crystal	space group	case	functional	remark	substitution energy E_sub [eV]
In2Ga5P7	Imm2	Cd substituting for In, 1 in 4	r2SCAN	doubtful: it includes the strain energy of another functional's geometry	1.10
Li₄NiHg₂Sn	R3m	Co_Ni, 1 in every 4 substituted	WC	doubtful: it includes the strain energy of another functional's geometry	0.68
Ta₃TiC₄	P4/mmm	Mg_Ti, 1 in every 4 substituted	PET-OMat-S (machine-learned potential)	-	2.75
BaPbTi₂O₆	I4mm	N_O (next to 1 Ti), 1 in every 18 substituted	PBE	-	5.14
GaAlN₂	P3m1	Zn_Ga (site 2 of 2), 1 in every 8 substituted	MACE-MPA-0 (machine-learned potential)	-	1.46
TiTaSi₄	F222	Mo_Ti, 1 in every 6 substituted	r²SCAN+D3(BJ)-ATM	doubtful: it includes the strain energy of another functional's geometry	0.77
Al4PSb3	Pmm2	Si substituting for P, under +2% of biaxial strain in the (001) plane, 1 in 4	MACE-MPA-0 (machine-learned potential)	-	1.42
Ga₅AlN₆	P3m1	Pb_Ga (site 5 of 5), 1 in every 20 substituted	LDA	doubtful: it includes the strain energy of another functional's geometry	4.53